Computed values

## β-silicon nitride, silver interstitial defect, lowest-energy configuration for each charge state
hybrid DFT (HSE06) results
remark: not checked against measurements
formation energy change ΔE<sub>form</sub> at the VBM for defect charge +1 and a -1.5% hydrostatic change in cell volume: 99 meV
formation energy change ΔE<sub>form</sub> at the VBM for defect charge +1 and a +1.5% hydrostatic change in cell volume: -96 meV
strain-induced shift in formation energy under -2% in-plane biaxial strain on (001), q = +1, E<sub>F</sub> = E<sub>VBM</sub>: 367 meV
strain-induced shift in formation energy under +2% in-plane biaxial strain on (001), q = +1, E<sub>F</sub> = E<sub>VBM</sub>: -303 meV
formation energy at -1% strain under [100] uniaxial stress relative to the unstrained crystal, charge state +1, energetically most favourable orientation, Fermi level at the valence band maximum: 55 meV
formation energy at +1% strain under [100] uniaxial stress relative to the unstrained crystal, charge state +1, energetically most favourable orientation, Fermi level at the valence band maximum: -42 meV

## Si (silicon), nitrogen–vacancy defect pair (N<sub>Si</sub>–v<sub>Si</sub>), lowest-energy configuration for each charge state
hybrid DFT (HSE06) results
formation energy change ΔE<sub>form</sub> at the VBM for defect charge +1 and a -1.5% hydrostatic change in cell volume: -280 meV
formation energy change ΔE<sub>form</sub> at the VBM for defect charge +1 and a +1.5% hydrostatic change in cell volume: 244 meV
E<sub>f</sub>(ε) − E<sub>f</sub>(0) for charge state q = +1 with E<sub>F</sub> at the VBM, biaxial strain ε = +2% in the (001) plane, most favorable orientation: 501 meV
formation energy at +1% strain under [110] uniaxial stress relative to the unstrained crystal, charge state +1, energetically most favourable orientation, Fermi level at the valence band maximum: 36 meV

## wurtzite AlN [P63mc], Zr on Al's site, in its lowest form at each charge
hybrid DFT (HSE06) results
remark: not checked against measurements
formation energy change ΔE<sub>form</sub> at the VBM for defect charge -1 and a -1.5% hydrostatic change in cell volume: 218 meV
formation energy change ΔE<sub>form</sub> at the VBM for defect charge -1 and a +1.5% hydrostatic change in cell volume: -213 meV
strain-induced shift in formation energy under -2% in-plane biaxial strain on (001), q = -1, E<sub>F</sub> = E<sub>VBM</sub>: 772 meV
strain-induced shift in formation energy under +2% in-plane biaxial strain on (001), q = -1, E<sub>F</sub> = E<sub>VBM</sub>: -765 meV
formation energy at -1% strain under [100] uniaxial stress relative to the unstrained crystal, charge state -1, energetically most favourable orientation, Fermi level at the valence band maximum: 138 meV
formation energy at +1% strain under [100] uniaxial stress relative to the unstrained crystal, charge state -1, energetically most favourable orientation, Fermi level at the valence band maximum: -142 meV

## monoclinic InGaZnO<sub>4</sub> (IGZO) [P2/m], tungsten–vacancy defect pair (W<sub>In</sub>–v<sub>Zn</sub>), ordered cations, ground-state configuration in each charge state
hybrid DFT (HSE06) results
remark: not checked against measurements
formation energy change ΔE<sub>form</sub> at the VBM for defect charge +1 and a -1.5% hydrostatic change in cell volume: -55 meV
formation energy change ΔE<sub>form</sub> at the VBM for defect charge +1 and a +1.5% hydrostatic change in cell volume: 21 meV
strain-induced shift in formation energy under -2% in-plane biaxial strain on (001), q = +1, E<sub>F</sub> = E<sub>VBM</sub>: -242 meV
strain-induced shift in formation energy under +2% in-plane biaxial strain on (001), q = +1, E<sub>F</sub> = E<sub>VBM</sub>: 160 meV
ΔE<sub>f</sub> (q = +1, E<sub>F</sub> = E<sub>VBM</sub>) at -1% strain under uniaxial stress along [100]: 8 meV
ΔE<sub>f</sub> (q = +1, E<sub>F</sub> = E<sub>VBM</sub>) at +1% strain under uniaxial stress along [100]: -16 meV

## monoclinic hafnia, nitrogen–lithium defect pair (N<sub>O</sub>–Li<sub>i</sub>), lowest-energy configuration for each charge state
hybrid DFT (HSE06) results
remark: the pair may not be bound; not checked against measurements
formation energy change ΔE<sub>form</sub> at the VBM for defect charge +2 and a -1.5% hydrostatic change in cell volume: 108 meV
formation energy change ΔE<sub>form</sub> at the VBM for defect charge +2 and a +1.5% hydrostatic change in cell volume: -126 meV
strain-induced shift in formation energy under -2% in-plane biaxial strain on (001), q = +2, E<sub>F</sub> = E<sub>VBM</sub>: 13 meV
ΔE<sub>f</sub> (q = +2, E<sub>F</sub> = E<sub>VBM</sub>) at -1% strain under uniaxial stress along [100]: -12 meV
ΔE<sub>f</sub> (q = +2, E<sub>F</sub> = E<sub>VBM</sub>) at +1% strain under uniaxial stress along [100]: 8 meV

## GaN (gallium(III) nitride), chlorine replacing nitrogen, lowest-energy configuration for each charge state
hybrid DFT (HSE06) results
remark: not checked against measurements
formation energy change ΔE<sub>form</sub> at the VBM for defect charge +2 and a -1.5% hydrostatic change in cell volume: 272 meV
formation energy change ΔE<sub>form</sub> at the VBM for defect charge +2 and a +1.5% hydrostatic change in cell volume: -265 meV
strain-induced shift in formation energy under -2% in-plane biaxial strain on (001), q = +2, E<sub>F</sub> = E<sub>VBM</sub>: 688 meV
strain-induced shift in formation energy under +2% in-plane biaxial strain on (001), q = +2, E<sub>F</sub> = E<sub>VBM</sub>: -398 meV
ΔE<sub>f</sub> (q = +2, E<sub>F</sub> = E<sub>VBM</sub>) at -1% strain under uniaxial stress along [100]: 189 meV
ΔE<sub>f</sub> (q = +2, E<sub>F</sub> = E<sub>VBM</sub>) at +1% strain under uniaxial stress along [100]: -44 meV

## 4H-silicon carbide [P6<sub>3</sub>mc], boron–fluorine defect pair (B<sub>C</sub>–F<sub>i</sub>), lowest-energy configuration for each charge state
hybrid DFT (HSE06) results
remark: not checked against measurements
formation energy relative to the unstrained crystal at -1.5% hydrostatic volume strain, defect charge 0: 313 meV
formation energy relative to the unstrained crystal at +1.5% hydrostatic volume strain, defect charge 0: -307 meV
ΔE<sub>form</sub> (-2% biaxial strain, (001) plane, q = 0): 400 meV
ΔE<sub>form</sub> (+2% biaxial strain, (001) plane, q = 0): -395 meV
formation enthalpy change of the defect in charge state 0 with uniaxial loading along [100] to -1% strain, preferred orientation: 74 meV
formation enthalpy change of the defect in charge state 0 with uniaxial loading along [100] to +1% strain, preferred orientation: -88 meV

## B2 ruthenium aluminide [Pm-3m], iridium replacing ruthenium
DFT-PBEsol results
remark: not checked against measurements
change in defect formation energy at -1.5% volumetric strain under hydrostatic deformation: 3 meV
change in defect formation energy at +1.5% volumetric strain under hydrostatic deformation: -2 meV
strain-induced change in formation energy, (001) biaxial strain of -2%: 14 meV
strain-induced change in formation energy, (001) biaxial strain of +2%: 7 meV
formation energy relative to the unstrained crystal at -1% strain under [100] uniaxial stress: 2 meV
formation energy relative to the unstrained crystal at +1% strain under [100] uniaxial stress: 0 meV

## monoclinic zirconium dioxide [P2<sub>1</sub>/c], fluorine interstitial defect, lowest-energy configuration for each charge state
hybrid DFT (HSE06) results
remark: not checked against measurements
formation energy change ΔE<sub>form</sub> at the VBM for defect charge -1 and a -1.5% hydrostatic change in cell volume: 53 meV
formation energy change ΔE<sub>form</sub> at the VBM for defect charge -1 and a +1.5% hydrostatic change in cell volume: -31 meV
strain-induced shift in formation energy under -2% in-plane biaxial strain on (001), q = -1, E<sub>F</sub> = E<sub>VBM</sub>: 103 meV
ΔE<sub>f</sub> (q = -1, E<sub>F</sub> = E<sub>VBM</sub>) at -1% strain under uniaxial stress along [100]: 2 meV
ΔE<sub>f</sub> (q = -1, E<sub>F</sub> = E<sub>VBM</sub>) at +1% strain under uniaxial stress along [100]: -13 meV

## MgO [Fm-3m], vacancy of Mg next to interstitial H, in its lowest form at each charge
hybrid DFT (HSE06) results
remark: the supercell may bias an open shell's anisotropy; not checked against measurements
formation energy relative to the unstrained crystal at -1.5% hydrostatic volume strain, defect charge 0: 30 meV
formation energy relative to the unstrained crystal at +1.5% hydrostatic volume strain, defect charge 0: -36 meV
formation energy relative to the unstrained crystal at -2% biaxial strain in the (001) plane, most stable orientation, defect charge 0: -29 meV
formation energy relative to the unstrained crystal at +2% biaxial strain in the (001) plane, most stable orientation, defect charge 0: -179 meV
formation enthalpy change of the defect in charge state 0 with uniaxial loading along [110] to -1% strain, preferred orientation: -7 meV
formation enthalpy change of the defect in charge state 0 with uniaxial loading along [110] to +1% strain, preferred orientation: -43 meV

## cubic titanium monocarbide, nickel replacing titanium
DFT-PBEsol results
remark: not checked against measurements
change in defect formation energy at -1.5% volumetric strain under hydrostatic deformation: -74 meV
change in defect formation energy at +1.5% volumetric strain under hydrostatic deformation: 70 meV
strain-induced change in formation energy, (001) biaxial strain of -2%: -167 meV
strain-induced change in formation energy, (001) biaxial strain of +2%: 130 meV
formation energy relative to the unstrained crystal at -1% strain under [100] uniaxial stress: -32 meV
formation energy relative to the unstrained crystal at +1% strain under [100] uniaxial stress: 28 meV

## cubic diamond (carbon), carbon–hydrogen defect pair (C<sub>i</sub>–H<sub>i</sub>), lowest-energy configuration for each charge state
hybrid DFT (HSE06) results
formation energy change ΔE<sub>form</sub> at the VBM for defect charge +1 and a -1.5% hydrostatic change in cell volume: 551 meV
formation energy change ΔE<sub>form</sub> at the VBM for defect charge +1 and a +1.5% hydrostatic change in cell volume: -536 meV
E<sub>f</sub>(ε) − E<sub>f</sub>(0) for charge state q = +1 with E<sub>F</sub> at the VBM, biaxial strain ε = -2% in the (001) plane, most favorable orientation: 844 meV
E<sub>f</sub>(ε) − E<sub>f</sub>(0) for charge state q = +1 with E<sub>F</sub> at the VBM, biaxial strain ε = +2% in the (001) plane, most favorable orientation: -1304 meV
formation energy at -1% strain under [110] uniaxial stress relative to the unstrained crystal, charge state +1, energetically most favourable orientation, Fermi level at the valence band maximum: 196 meV
formation energy at +1% strain under [110] uniaxial stress relative to the unstrained crystal, charge state +1, energetically most favourable orientation, Fermi level at the valence band maximum: -366 meV

## L12 scandium trialuminide, niobium replacing aluminum
DFT-PBEsol results
remark: not checked against measurements
change in defect formation energy at -1.5% volumetric strain under hydrostatic deformation: 61 meV
change in defect formation energy at +1.5% volumetric strain under hydrostatic deformation: -58 meV
formation energy shift under -2% in-plane biaxial strain on (001), energetically preferred orientation: 15 meV
formation energy shift under +2% in-plane biaxial strain on (001), energetically preferred orientation: -185 meV
formation energy at -1% strain under [100] uniaxial stress relative to the unstrained crystal, energetically most favourable orientation: 2 meV
formation energy at +1% strain under [100] uniaxial stress relative to the unstrained crystal, energetically most favourable orientation: -66 meV

## zinc blende SiGe, phosphorus–fluorine defect pair (P<sub>Si</sub>–F<sub>i</sub>), ordered alloy, ground-state structure in each charge state
hybrid DFT (HSE06) results
remark: not checked against measurements
formation energy relative to the unstrained crystal at -1.5% hydrostatic volume strain, defect charge 0: 35 meV
formation energy relative to the unstrained crystal at +1.5% hydrostatic volume strain, defect charge 0: -35 meV
formation energy relative to the unstrained crystal at -2% biaxial strain in the (001) plane, most stable orientation, defect charge 0: 58 meV
formation energy relative to the unstrained crystal at +2% biaxial strain in the (001) plane, most stable orientation, defect charge 0: -63 meV
formation enthalpy change of the defect in charge state 0 with uniaxial loading along [110] to -1% strain, preferred orientation: 3 meV
formation enthalpy change of the defect in charge state 0 with uniaxial loading along [110] to +1% strain, preferred orientation: -27 meV

## alpha-quartz SiO2 [P3221], B on Si's site next to interstitial H, in its lowest form at each charge
hybrid DFT (HSE06) results
remark: the supercell may bias an open shell's anisotropy; not checked against measurements
formation energy change ΔE<sub>form</sub> at the VBM for defect charge +1 and a -1.5% hydrostatic change in cell volume: -45 meV
formation energy change ΔE<sub>form</sub> at the VBM for defect charge +1 and a +1.5% hydrostatic change in cell volume: 49 meV
strain-induced shift in formation energy under -2% in-plane biaxial strain on (001), q = +1, E<sub>F</sub> = E<sub>VBM</sub>: -95 meV
formation energy at -1% strain under [100] uniaxial stress relative to the unstrained crystal, charge state +1, energetically most favourable orientation, Fermi level at the valence band maximum: -27 meV
formation energy at +1% strain under [100] uniaxial stress relative to the unstrained crystal, charge state +1, energetically most favourable orientation, Fermi level at the valence band maximum: 31 meV

## wurtzite ZnO [P63mc], Cu on Zn's site next to Li on Zn's site, in its lowest form at each charge
hybrid DFT (HSE06) results
remark: not checked against measurements
formation energy relative to the unstrained crystal at -1.5% hydrostatic volume strain, defect charge 0: -51 meV
formation energy relative to the unstrained crystal at +1.5% hydrostatic volume strain, defect charge 0: 40 meV
ΔE<sub>form</sub> (-2% biaxial strain, (001) plane, q = 0): -98 meV
ΔE<sub>form</sub> (+2% biaxial strain, (001) plane, q = 0): 14 meV
formation enthalpy change of the defect in charge state 0 with uniaxial loading along [100] to -1% strain, preferred orientation: -22 meV
formation enthalpy change of the defect in charge state 0 with uniaxial loading along [100] to +1% strain, preferred orientation: -8 meV

## cubic scandia [Ia-3], vacancy–vacancy defect pair (v<sub>O</sub>–v<sub>O</sub>), lowest-energy configuration for each charge state
hybrid DFT (HSE06) results
remark: the supercell may bias an open shell's anisotropy; not checked against measurements
formation energy change ΔE<sub>form</sub> at the VBM for defect charge -1 and a -1.5% hydrostatic change in cell volume: 19 meV
formation energy change ΔE<sub>form</sub> at the VBM for defect charge -1 and a +1.5% hydrostatic change in cell volume: -32 meV
E<sub>f</sub>(ε) − E<sub>f</sub>(0) for charge state q = -1 with E<sub>F</sub> at the VBM, biaxial strain ε = -2% in the (001) plane, most favorable orientation: -106 meV
E<sub>f</sub>(ε) − E<sub>f</sub>(0) for charge state q = -1 with E<sub>F</sub> at the VBM, biaxial strain ε = +2% in the (001) plane, most favorable orientation: -194 meV
formation energy at -1% strain under [110] uniaxial stress relative to the unstrained crystal, charge state -1, energetically most favourable orientation, Fermi level at the valence band maximum: -33 meV
formation energy at +1% strain under [110] uniaxial stress relative to the unstrained crystal, charge state -1, energetically most favourable orientation, Fermi level at the valence band maximum: -56 meV

## β-gallium(III) oxide [C2/m], tin–vacancy defect pair (Sn<sub>Ga</sub>–v<sub>Ga</sub>), lowest-energy configuration for each charge state
hybrid DFT (HSE06) results
remark: not checked against measurements
formation energy change ΔE<sub>form</sub> at the VBM for defect charge -2 and a -1.5% hydrostatic change in cell volume: 127 meV
formation energy change ΔE<sub>form</sub> at the VBM for defect charge -2 and a +1.5% hydrostatic change in cell volume: -140 meV
strain-induced shift in formation energy under -2% in-plane biaxial strain on (001), q = -2, E<sub>F</sub> = E<sub>VBM</sub>: -22 meV
strain-induced shift in formation energy under +2% in-plane biaxial strain on (001), q = -2, E<sub>F</sub> = E<sub>VBM</sub>: -319 meV
ΔE<sub>f</sub> (q = -2, E<sub>F</sub> = E<sub>VBM</sub>) at -1% strain under uniaxial stress along [100]: 87 meV
ΔE<sub>f</sub> (q = -2, E<sub>F</sub> = E<sub>VBM</sub>) at +1% strain under uniaxial stress along [100]: -101 meV

## θ-Al2O3 [C2/m], vacancy of Al next to interstitial H, in its lowest form at each charge
hybrid DFT (HSE06) results
remark: the supercell may bias an open shell's anisotropy; not checked against measurements
formation energy relative to the unstrained crystal at -1.5% hydrostatic volume strain, defect charge 0: -16 meV
formation energy relative to the unstrained crystal at +1.5% hydrostatic volume strain, defect charge 0: 3 meV
ΔE<sub>form</sub> (-2% biaxial strain, (001) plane, q = 0): -206 meV
ΔE<sub>form</sub> (+2% biaxial strain, (001) plane, q = 0): 168 meV
ΔE<sub>f</sub> (q = 0) at -1% strain under uniaxial stress along [100]: 26 meV
ΔE<sub>f</sub> (q = 0) at +1% strain under uniaxial stress along [100]: -22 meV

## monoclinic HfZrO<sub>4</sub> (HZO) [Pc], aluminum–carbon defect pair (Al<sub>Zr</sub>–C<sub>O</sub>), ordered alloy, ground-state structure in each charge state
hybrid DFT (HSE06) results
remark: not checked against measurements
formation energy change ΔE<sub>form</sub> at the VBM for defect charge +3 and a -1.5% hydrostatic change in cell volume: 71 meV
formation energy change ΔE<sub>form</sub> at the VBM for defect charge +3 and a +1.5% hydrostatic change in cell volume: -93 meV
strain-induced shift in formation energy under -2% in-plane biaxial strain on (001), q = +3, E<sub>F</sub> = E<sub>VBM</sub>: 179 meV
strain-induced shift in formation energy under +2% in-plane biaxial strain on (001), q = +3, E<sub>F</sub> = E<sub>VBM</sub>: -318 meV
ΔE<sub>f</sub> (q = +3, E<sub>F</sub> = E<sub>VBM</sub>) at -1% strain under uniaxial stress along [100]: 73 meV
ΔE<sub>f</sub> (q = +3, E<sub>F</sub> = E<sub>VBM</sub>) at +1% strain under uniaxial stress along [100]: -69 meV

## khatyrkite (copper dialuminide), manganese replacing aluminum
DFT-PBEsol results
remark: not checked against measurements
change in defect formation energy at -1.5% volumetric strain under hydrostatic deformation: -42 meV
change in defect formation energy at +1.5% volumetric strain under hydrostatic deformation: 39 meV
strain-induced change in formation energy, (001) biaxial strain of -2%: -28 meV
strain-induced change in formation energy, (001) biaxial strain of +2%: -10 meV
formation energy relative to the unstrained crystal at -1% strain under [100] uniaxial stress: -5 meV
formation energy relative to the unstrained crystal at +1% strain under [100] uniaxial stress: 0 meV